Computed values

Compound  System  Functional  Remark  log10 of the reactive sticking coefficient at 300 °C, neglecting site blocking by the layer
dissociation of adsorbed NH3 into adsorbed NH2 and H on O-precovered Ir(111) (9.7 O atoms per nm²)  simulation cell of 1.03 nm² in the surface plane  harmonic transition-state theory on optB88-vdW//rev-vdW-DF2  the same calculation in rev-vdW-DF2 missed its lab check on clean surfaces' barriers; the barrier may be too high, as the path starts above the reactants' lowest state; the layer rearranges into a higher form than its reference, and a lower one may exist; the search may have missed a lower arrangement of the layer  -9.4